Computed values

LDA run on Ni2AsSe2 in No. 194, two-dimensional (2D) nanosheet, 1L nanosheet finished: WF = 5.3 eV
HSE06+D3(BJ) run on PtTa2S4Se2 in No. 12, two-dimensional (2D) nanosheet, 1L nanosheet (remark: doubtful) finished: WF = 5.3 eV
PBEsol run on Sr2TcO4, (001) film, about 13 Å thick, with Ba for the outermost Sr finished: WF = 1.3 eV
PBEsol run on Fe3Co (100) in No. 129, slab thickness = 4.2 Å finished: WF = 4.0 eV
HSE06 run on TiPdNiAu (100) in No. 119, slab thickness = 11.5 Å finished: WF = 4.4 eV
HSE06 run on Au5Ag6Sn (001) in No. 71, slab thickness = 18.4 Å finished: WF = 4.4 eV
r2SCAN run on Sc2RuZn4 (100) in No. 129, slab thickness = 16.7 Å finished: WF = 4.1 eV
r2SCAN run on Sc4RhAu2Ag (10-10) in No. 166, slab thickness = 6.8 Å finished: WF = 3.4 eV
HISS run on Bi2AsSe (11-20) in No. 166, slab thickness = 10.2 Å (remark: doubtful) finished: WF = 4.3 eV
PBEsol run on lutetium polonide (110) in No. 225, slab thickness = 10.9 Å finished: WF = 3.4 eV
N12 run on D019 MoIr3 (10-10), slab thickness = 14.2 Å finished: WF = 4.6 eV
PBEsol run on NiAs-type scandium monotelluride (11-20) in No. 194, slab thickness = 10.1 Å finished: WF = 3.4 eV
HSE06 run on TaWC2, (11-20)-cut slab, about 7 Å thick, with titanium in place of the outermost tantalum (remark: doubtful) finished: WF = 4.2 eV
PBEsol run on Ti2Pd5 (001) in No. 15, slab thickness = 3.5 Å finished: WF = 4.1 eV
r2SCAN run on BaCuGa2 in Cmcm, (001) surface, 10.6 Å film finished: WF = 2.9 eV
r²SCAN+SOC run on LaCuGa (10-10) in No. 189, slab thickness = 18.2 Å finished: WF = 2.7 eV
HISS run on Nb2Rh5Pt5 in C2/m, (100) surface, 10.4 Å film finished: WF = 4.5 eV
r2SCAN run on Nb4CuGaC2 (11-20) in No. 187, slab thickness = 7.8 Å finished: WF = 3.6 eV
r2SCAN run on CoNi3 in R-3m, (10-10) surface, 4.9 Å film finished: WF = 4.6 eV
r²SCAN+SOC run on La3Pd (100) in No. 62, slab thickness = 3.6 Å finished: WF = 2.9 eV
HISS run on Hf6ZnSn2 (10-10) in No. 189, slab thickness = 19.8 Å finished: WF = 4.0 eV
HSE06 run on Sc2PdAg in Fm-3m, (110) surface, 7.0 Å film finished: WF = 3.5 eV
SG4 run on Sc3NiZn2 (110) in No. 123, slab thickness = 9.1 Å finished: WF = 3.6 eV
r2SCAN run on Co2Ni3Al2 (110) in No. 12, slab thickness = 9.8 Å (remark: doubtful) finished: WF = 4.4 eV